Formula; Space group; System; Method; Result
Cd2SnGeP4; I-4; (121) surface; r2SCAN; surface energy 0.76 J/m2
SrAg2; Imma; (011) surface; r2SCAN; work function 2.61 eV
Ag3Hg2In3Te8; P-4; interstitial H; the study of a defect (r2SCAN+rVV10, against HSE06's band edges); defect's formation energy in mid-gap, under the growth that favours it 1.47 eV
Hf2ReAg; Fm-3m; -; r2SCAN; magnetic moment 0.00 μB/atom